First-principles data

## Co2SnGe in P21/c
PBEsol results
electronic DOS in a window of about ±0.4 eV centered on the Fermi energy: 0.887 states/eV per atom